Ga(IO3)3 in P63 by r2SCAN → hydrostatic piezoelectric coefficient 32.39 pC/N, largest piezoelectric shear coefficient 39.6 pC/N, largest coupling of a shear thickness vibration 31.8 %
Cd4ZnS5 in R3m by r2SCAN → hydrostatic piezoelectric coefficient 0.5 pC/N, least principal strain coefficient in a field along the polar axis -2.8 pC/N, largest piezoelectric shear coefficient 9.7 pC/N, largest coupling of a shear thickness vibration 2.8 %
MgZn4O5 in Cmc21 by r2SCAN → hydrostatic piezoelectric coefficient 0.5 pC/N, least principal strain coefficient in a field along the polar axis -6.2 pC/N, largest piezoelectric shear coefficient 17.2 pC/N, largest coupling of a shear thickness vibration 16.3 %